First-principles data

hydrogen-passivated Si0.5Ge0.5(100)-2×1 surface with a single H bonded to every dimer atom, etch step (*Si)GeH3 → *SiH + GeH2(g) (GeH2 leaving; once the site has reacted with 2 H2), at the Ge that starts bonded to H at 1.53, H at 1.53, H at 1.54 and Si at 2.40 Å, whose 1.53 Å bond breaks, whose 2.40 Å bond breaks, 1.22 nm² cell
functional: r2SCAN+rVV10
remark: one random arrangement of the alloy; the saddle covers only part of the step
Si-H distance at the transition state (a bond that the reaction forms): 1.85 Å
scissile Ge–H bond length in the transition structure: 1.72 Å
scissile Ge–Si bond length in the transition structure: 2.43 Å
lower limit for the imaginary reaction-coordinate frequency of the activated complex: 387 1/cm